| formula | symmetry | case | theory | remark | result | expt. |
|---|---|---|---|---|---|---|
| rhombohedral PdCo3 | R-3m, no. 166 | - | r2SCAN | - | density of electronic states g(E) within roughly 0.2 eV on either side of the Fermi level 0.906 states/eV per atom; mean carrier speed at the Fermi energy 3.362 10⁵ m/s; spin polarization P close to the Fermi level -70.11 %; largest single-site spin moment (m_max) 2.018 Bohr magnetons | - |
| TaNbP2 | P3m1 | - | PET-OMAD-S (machine-learned potential) | - | formation energy per atom -0.64 eV atom⁻¹ | - |
| monoclinic InBAl2As4 | Pm, no. 6 | - | LDA | - | ρ_calc 4.728 g/cm^3; average nearest-neighbor distance ⟨d_NN⟩ 2.283 Å; a 5.605 Å; lattice parameter b 3.856 Å; cell length c 7.789 Å; angle β between the conventional lattice vectors a and c 90.09 degrees | - |
| rhombohedral InBAsSb | R3m, no. 160 | - | PET-OMat-S (machine-learned potential) | - | C11 115.2 GPa; C12 37.41 GPa; C13 31.90 GPa; C33 18.65 GPa; C44 -14.53 GPa | - |
| Cr2NBr | P3m1 | - | PBE | doubtful | net magnetization 0.25 μ_B/atom | - |
| NbSiC2 | P63mc | - | PBE | - | V/N 12.4 Å³/atom | - |
| In3Ga2N5 | Cm | +0.75% uniaxial strain along [010] | PBEsol | - | V/N 13.8 Å³/atom | - |
| hexagonal SnZnSe2 | P-6m2, no. 187 | - | rev-vdW-DF2 | - | formation energy per atom -0.37 eV atom⁻¹ | - |
| β-Ge3N4 | P63/m | - | r2SCAN | - | calculated energy gap 2.60 eV | - |
| cubic BaTiO3 | Pm-3m, no. 221 | pressurized to 2 GPa | TPSS | - | calculated energy gap 1.97 eV | BaTiO3 (Pm-3m) at ambient pressure: band gap = 3.41 eV (thermal gap from high-temperature equilibrium conductivity (above 600 C), conductivity minimum vs PO2) |
| trigonal RuCoNiAl6 | P-3m1, no. 164 | +1% (0001) biaxial strain | PET-OMat-S (machine-learned potential) | - | strain energy 1.521 meV atom⁻¹; half-trace of the in-plane stress tensor (compression negative) 1.540 GPa | - |
| K2PbCuCl6 | Fm-3m | on the lattice of K2PbCuBr6 | BLYP | doubtful | density of electronic states g(E) within roughly 0.2 eV on either side of the Fermi level 0.354 states/eV per atom | - |